{"formula": "amorphous phase of InGaZnO4 (270 K/ps quench)", "case": "Zn atom (bonded to 5 O; 2.94 Å from the defect) at interstitial H (charge -1; as H on metal; nearest metals Ga at 1.6 Å, Zn at 3.0 Å, In at 3.0 Å, Zn at 3.1 Å and Ga at 3.2 Å)", "xc": "r2SCAN", "remark": "such values missed their lab check; a learned potential made the glass; usually not the lowest form at this charge; includes a lasting rearrangement of the glass", "⁶⁷Zn NQCC (C_Q) [MHz]": -24.6, "quadrupolar asymmetry parameter η_Q": 0.32}